DFT results

Within PBE, trigonal CuInSn (P3m1, no. 156) is found to have a density ρ of 7.443 g/cm^3, a mean nearest-neighbor separation of 2.726 Å, a lattice constant a of 3.494 Å, a cell length c of 6.269 Å and a ⟨d_NN⟩ (Cu site, 12-fold coordination) of 3.112 Å.
Within PBE, monoclinic Hf₂TiCrN₄ (P2/m, no. 10) (+3% equibiaxial strain in (100), other strain components zero) is found to have a mean nearest-neighbor separation of 2.219 Å, a shortest Hf–neighbor distance in the first coordination shell of 2.244 Å and a maximum distance from Hf to its first-shell neighbors of 2.258 Å.
tetragonal ordered Hf₀.₅Ti₀.₅O₂ (P-42₁m, no. 113) (+1.2% (001) biaxial strain) was studied in PBEsol, where its strain component in the direction normal to (001) equals -0.705 %.
Within PBE, cubic Nb₆PtAu (Pm-3, no. 200) (-2.4% (001) biaxial strain) is found to have a volume per atom of 17.1 Å3/atom.